First-principles data

According to HSE06 on r2SCAN geometries, an O atom (bonded to 2 In and 1 Ga; 3.96 Å from the defect) at interstitial H (charge -1; as a hydroxyl; nearest metals Ga at 2.4 Å, In at 2.7 Å, Ga at 2.8 Å, Ga at 3.0 Å and Ga at 3.0 Å) in amorphous 3:2:1 indium-gallium-zinc oxide (remark: such values missed their lab check; a learned potential made the glass; metals trap two of the electrons, and in HSE06 such forms are almost never as stable as charge +1) has a quadrupole coupling C_Q of ¹⁷O of 5.43 MHz.
At the HISS level, Zr on Y's site in cubic Y2O3 (space group Ia-3) (on the Y site with 6 O neighbours at a mean 2.28 Å, net spin 1 μB at charge 0 and 0 μB at charge -1, in a metastable form at charge -1) (remark: a lower electronic state was found; the host also self-traps holes; such values missed their lab check) shows a vertical emission energy if radiative (hole capture at charge -1) of 5.04 eV.
At the PBEsol ΔSCF on r2SCAN geometries level, a silver–gallium defect pair (Ag_Zn–Ga_Zn) in zincite (ZnO) (charge 0, atom: Ga with 4 O at 1.82 to 1.88 Å, part of the defect) (remark: such values missed their lab check, which had only other elements) shows a core-level Ga 2p binding-energy shift (relative to Ga on Zn's site at charge +1) of -0.52 eV.
At the ωB97M-V//ωB97X-D3(BJ) level, the gas-phase formation of WO2(NH2)2 and HCl from WO2(NH2)Cl and NH3 by protonolysis (remark: this method missed its lab check on activation energies) shows an activation enthalpy at 298 K (from separated reactants, singlet path) of 53.9 kJ/mol.
According to harmonic transition-state theory on rev-vdW-DF2, the SiI3-elimination step cyclo[C(CH2CH3)(SiI3)CHCHCHCH]* → (EtCp)* + SiI3* on a Ni/Si-terminated NiSi(010) slab (cell axes ordered b < a < c) (remark: this method missed its lab check on barriers; an adsorbate has partly split; the surface itself rearranges) has a log10 of the backward rate constant in s⁻¹ (300 °C, per site at unit coverages) of -7.1.
At the r2SCAN+rVV10 + harmonic transition-state theory on rescaled rev-vdW-DF2 geometries and vibrations level, inward diffusion of N at the stepped Rh(211) surface (the most weakly bound atom of an adsorbed layer of 9.9 N atoms/nm² (7 per cell), with the others left on the surface, from its most stable site up to 2.15 Å deep to that 2.15 to 4.3 Å deep) (remark: not checked against measurements; the slab may have a lower magnetic state; a whole plane shifted sideways, so it may depend on the slab's size) shows a log10 of the rate constant in s⁻¹ (200 °C) of -2.6, a log10 of the rate constant in s⁻¹ (300 °C) of 0.1 and a log10 of the rate constant in s⁻¹ (400 °C) of 2.0.
According to optB88-vdW//rev-vdW-DF2, the reaction Al(N(CH3)2)Cl* → AlCl* + N(CH3)2* on Al-terminated D023-ZrAl3(110) (remark: this method puts whole depositions too far uphill) has a reaction energy (each species adsorbed separately) of 0.21 eV.
At the rev-vdW-DF2 on r2SCAN+rVV10 geometries level, the reaction Si-Si + CH3OH → Si-OCH3 + H-Si of one molecule with one Si-Si bond in a-Si:H with C_H = 10 at.% (simulation cell: H12Si108) (at one reaction site screened for a low transition-state energy, with a 2.47 Å bond, first shell of attacked Si: 4 Si, of leaving Si: 4 Si at 102°, 104° and 135° from that bond) (remark: barely checked against measurements; a learned potential made the glass; other bonds change too; probably about 0.2 eV too low, to judge by coupled cluster on molecules; the highest of 3 saddles; includes the molecule's move from another atom, where it may react more easily) shows an activation barrier (from the molecule's lowest state beside the bond) of 0.85 eV.
At the DD-PBE0 on HSE06 geometries level, tin-site rhodium (Rh_Sn) in tetragonal rutile SnO2 (charge +1, spin 1, about D2h symmetry, nucleus: Sn with 6 O at 2.06 to 2.07 Å, 4.77 Å from the atom with the most spin, mean of 4 alike) shows a net spin on the atom (in its Voronoi cell) of 0.000 electrons.
At the harmonic transition-state theory on optB88-vdW//rev-vdW-DF2 level, the reaction Ru(C6H6)* + O* → Ru* + cyclo[CH(O)CHCHCHCHCH]* on the ruthenium (10-11) surface (remark: the same calculation in rev-vdW-DF2 missed its lab check on barriers; an adsorbate's ring lies on the surface, and has nearly left its metal; the saddle is only one stage's, and another may be higher; DFT didn't follow the whole path) shows a log10 of the forward rate constant in s⁻¹ (200 °C, per site at unit coverages) of -10.0, a log10 of the forward rate constant in s⁻¹ (300 °C, per site at unit coverages) of -5.9 and a log10 of the forward rate constant in s⁻¹ (400 °C, per site at unit coverages) of -3.0.
At the DFT (PBEsol) level, silicon-site tungsten (W_Si) in β-SiC (neutral defect with 2 unpaired electrons) (remark: from a small supercell, whose images affect the defect strongly; the force constants are rough; sensitive to a small gap between the defect's levels) shows an on-site force constant of W (in any direction) of 22.0 eV/Å².
According to rev-vdW-DF2, the reaction Ti(N(CH3)2)4(g) + 3/2 SiH3Cl(g) → TiSi(s) + 1/2 SiHCl3(g) + 4 CH3NCH2(g) + 4 H2(g) (remark: this method missed its lab check, putting depositions too far uphill) has an electronic reaction energy of 4.79 eV, a reaction free energy with each gas at 1 bar (200 °C) of 0.29 eV, a reaction free energy with each gas at 1 bar (300 °C) of -0.49 eV and a reaction free energy with each gas at 1 bar (400 °C) of -1.28 eV.
At the hybrid DFT (HSE06) level, a hafnium–vacancy defect pair (Hf_Ga–v_Ga) in monoclinic Ga2O3 (on Ga bonded to 4 O at 1.84 Å on average and Ga bonded to 4 O at 1.84 Å on average, magnetization 1 μB per cell at charge -1 and 0 μB per cell at charge -2, not the lowest-energy form at charge -2) (remark: it has rearranged away from the named sites; one charge is never the lowest (negative U); the host also self-traps holes; such energies were too low in their lab check) shows a vertical emission energy if radiative (hole capture at charge -2) of 1.05 eV and a vertical photoionization energy (hole release from charge -1) of 3.53 eV.
According to B3LYP-D4/C-PCM, TS3 for Ta–O bond cleavage in TaO(OH)2-OTaO(OH)2 (Ta2O5 cluster model) by aqueous HF2⁻ (1 further explicit water, etchant at 1 mol/L, a path on which the metal first binds the new group; at this point: Ta-O breaks) has a Ta-O distance (bond to the leaving group) of 3.153 Å and a magnitude of the imaginary frequency of 61 cm-1.
According to LAK on r2SCAN geometries, an In atom (bonded to 6 O at 2.06 to 2.43 Å) in a-In-Ga-O (cation ratio In:Ga = 1:2) (pristine structure from quench run 4) (remark: such values missed their lab check, which had only other elements; a learned potential made the glass) has a quadrupole coupling C_Q of ¹¹⁵In of 312 MHz.
At the binary-encounter-Bethe (BEB) theory on G0W0 levels//ωB97X-D3(BJ) level, gaseous Zr(vinyl)(NMe2)3 (name: tris(dimethylamido)(vinyl)zirconium) (remark: not checked against measurements) shows a total electron-impact ionization cross section at 70 eV of 37.5 Å², a total electron-impact ionization cross section at 100 eV of 36.3 Å², a total electron-impact ionization cross section at 200 eV of 28.5 Å², a total electron-impact ionization cross section at 500 eV of 16.6 Å² and a total electron-impact ionization cross section at 1000 eV of 10.0 Å².
At the r2SCAN+rVV10 level, a short-circuited Ru(0001)/HfO2(111)/Ru(0001) capacitor with a polar Pca2_1 film (6 cation planes thick, hcp Ru strained to fit the film, abrupt single-domain model, polarization counted from cubic fluorite, with 1/2 O removed for each outermost cation at its top interface, polarized toward the top interface, planes counted from the interface that the polarization points away from) (remark: not checked against measurements) shows a density of states at the Fermi level in cation plane 1 of 0.12 per eV per cation, a density of states at the Fermi level in cation plane 2 of 0.0058 per eV per cation, a density of states at the Fermi level in cation plane 3 of 0.00031 per eV per cation, a density of states at the Fermi level in cation plane 4 of 0.00036 per eV per cation, a density of states at the Fermi level in cation plane 5 of 0.0089 per eV per cation and a density of states at the Fermi level in cation plane 6 of 0.18 per eV per cation.
At the RPBE//r2SCAN+rVV10 level, the reaction Zr* + 4 F* + 2 NMe3(g) → Zr vacancy + ZrF4(NMe3)2(g) at a top Zr atom (originally bonded to 6 F; already out on the surface, 6.4 Å from its lattice site) on fluorinated (-111) surface of monoclinic ZrO2 with 18.0 F atoms per nm² (with surface reconstruction, 1.33 nm² surface cell) (remark: not checked against measurements; the surface has many rebuilt forms, and lower ones may exist; the surface is metastable, as it has a lower form) shows an overall reaction energy per atom removed of 0.10 eV.
According to optB88-vdW//rev-vdW-DF2, Si2Cl6 adsorbed on the Co/Si-terminated (100) surface of CoSi precovered with 1.3 iPr-amd per nm² (1.56 nm² cell, iPr-amd: N,N'-diisopropylacetamidinate) (remark: the same calculation in rev-vdW-DF2 missed its lab check on clean surfaces; an adsorbed state may be short-lived; the clean surface's cell may differ in width) has a change in adsorption energy from the clean surface (positive if weaker) of 0.22 eV.
According to DD-r2SCAN, a calcium–hafnium defect pair (Ca_La–Hf_Al) in rhombohedral LaAlO3 (space group R-3c, no. 167) (minimum-energy configuration at every charge state) (remark: rough, as the host's stress is far from linear; the supercell may bias an open shell's anisotropy; not checked against measurements) has a lowest principal value of the elastic dipole (positive if it expands the crystal) (charge +1, Fermi level at the valence band top) of 14.9 eV, a middle principal value of the elastic dipole (positive if it expands the crystal) (charge +1, Fermi level at the valence band top) of 18.0 eV and a highest principal value of the elastic dipole (positive if it expands the crystal) (charge +1, Fermi level at the valence band top) of 22.2 eV.
According to DFT (r2SCAN), a gallium–vacancy defect pair (Ga_In–v_In) in bixbyite In2O3 (space group Ia-3, no. 206) (minimum-energy configuration at every charge state) (remark: not checked against measurements) has a relaxation volume (charge -3, Fermi level at the valence band top) of 0.2 Å³, a relaxation volume (charge -3, Fermi level at the conduction band bottom) of -16.1 Å³, a slope of the formation energy with tensile biaxial strain in the (001) plane (charge -3, Fermi level at the valence band top, minimum over orientations) of -17 meV/%, a slope of the formation energy with tensile biaxial strain in the (001) plane (charge -3, Fermi level at the valence band top, maximum over orientations) of 8 meV/%, a slope of the formation energy with tensile strain under uniaxial stress along [110] (charge -3, Fermi level at the valence band top, minimum over orientations) of -45 meV/% and a slope of the formation energy with tensile strain under uniaxial stress along [110] (charge -3, Fermi level at the valence band top, maximum over orientations) of 33 meV/%.
According to r2SCAN+rVV10, the etch step (*N)2(*NH)Si(NH2) + HCl(g) + H2O(g) → (*N)2(*NH)SiCl + H2O(g) + NH3(g) (HCl replacing NH2, with H2O as the proton's relay) on β-Si3N4(0001) with surface densities of 6.0 NH2/nm² and 6.0 NH/nm² (1.50 nm^2 surface supercell) (remark: the saddle covers only a later part of the step) has a zero-point correction to the activation barrier (from the adsorbed state) of -0.04 eV and a zero-point correction to the transition-state energy (relative to the separated reactants) of 0.23 eV.
At the DFT (r2SCAN) level, VN (space group Fm-3m, no. 225) (sheared along [1-10] on (110), cell otherwise free to relax) (remark: in r2SCAN the structure is unstable, or nearly so, even before it's strained; run without spin, though a magnetic state lies lower at the highest stress) shows a volume change (at 1.4% shear strain) of 0.0 %, a volume change (at 3.5% shear strain) of 0.2 %, a volume change (at 7% shear strain) of 0.8 %, a volume change (at 10.5% shear strain) of 1.7 %, a volume change (at 14% shear strain) of 3.0 % and a volume change (at 17.5% shear strain) of 4.5 %.
At the hybrid DFT (HSE06) level, Ag on C's site in C (space group Fd-3m) (net spin 2 μB at charge +1 and 3 μB at charge 0) (remark: the spin is unsure; such values missed their lab check) shows an emission width at 0 K (electron capture at charge +1) of 0.17 eV and an emission width at 0 K (hole capture at charge 0) of 0.18 eV.
At the hybrid DFT (HSE06) level, the palladium interstitial (Pd_i) in ordered Mg0.25Zn0.75Se (space group P-43m, no. 215) (ordered alloy) shows a distance from the Pd atom to its nearest neighbour, Zn (charge +2) of 2.71 Å, a distance from the Pd atom to its nearest neighbour, Zn (charge +1) of 2.65 Å and a distance from the Pd atom to its nearest neighbour, Se (charge 0) of 2.64 Å.
At the DFT (PBEsol) level, rock salt AlN with Ca on 16.7% of the cation sites and Sn on 16.7% of the cation sites (stress-free, one quasi-random Al32Ca8Sn8N48 cell) (remark: the same calculation in r2SCAN+rVV10 missed its lab check) shows an energy relative to the wurtzite phase of 256.7 meV per formula unit.
According to DFT (r2SCAN), an Rh atom dissolved interstitially in amorphous GeS2 (total cell charge +2, mean over cells of the lowest-energy site) (remark: a learned potential made the glass; the guest binds to a flaw of the glass in some cells; an electronic state is unsure; charge or spin leaves the guest in some cells) has a Bader charge of Rh of 0.19 e and a net spin moment of 1 μB.
At the DD-RSH-CAM level, the chromium interstitial (Cr_i) in ordered In0.25Al0.75As (space group P-43m, no. 215) (ordered alloy) (remark: a lower state may be missing; a charge may not be stable; this method missed its lab check) shows a highest stable charge of 2 e.
At the DFT (r2SCAN) level, GaSb (F-43m) with Hg on 3.12% of the Ga sites (5.5×10²⁰ cm⁻³) (periodic array of neutral dopants, at the undoped r2SCAN+rVV10 lattice, no spin-orbit coupling) (remark: not checked against measurements) shows a shift of the valence band edge on doping (aligned at the host's cores) of 0.115 eV, a spectral weight kept by the valence band edge of 94 %, a share of the valence band edge on Hg of 2.5 %, a shift of the conduction band edge on doping (aligned at the host's cores) of 0.050 eV, a spectral weight kept by the conduction band edge of 97 % and a share of the conduction band edge on Hg of 0.4 %.
At the rev-vdW-DF2 level, MoCl4 adsorbed on Si-terminated tetragonal MoSi2(112) precovered with 4.0 N(CH3)2 per nm² (1.24 nm² cell) (remark: this method missed its lab check on clean surfaces; the surface itself rearranges; a bond is so stretched that an adsorbate may be little more than its pieces; the layer rearranges into a higher form than its reference, and a lower one may exist; an adsorbed state may be short-lived) shows an adsorption energy (negative if bound) of -0.60 eV.
According to DFT (r2SCAN), carbon hopping between interstitial positions in CoTi (space group Pm-3m, no. 221) (C adjacent to 3 Co and 4 Ti at the highest saddle of the three-dimensional diffusion path, with host Co shifted out of lattice positions) (remark: run without spin, though r2SCAN and PBEsol would make the crystal ferromagnetic) has a shortest C-Co distance of 1.87 Å, a shortest C-Ti distance of 2.05 Å, a distance of C from the nearest ideal Co site (a vacated one) of 1.02 Å and a length of C's hop of 1.95 Å.
According to r2SCAN ΔSCF on r2SCAN+rVV10 geometries, a B atom (in a molecule with no bond to the surface; bonded to 3 O) of intact adsorbed B(OEt)3 on silanol-terminated SiO2 (α-cristobalite, (101) face) with 4.9 single ≡Si–OH sites per nm² (θ = 0.61 nm⁻²) (remark: its lab check passed, but had no case like this) has a core-level B 1s binding energy (from the vacuum level of the adsorbate-free surface, calibrated to one measured line) of 198.57 eV.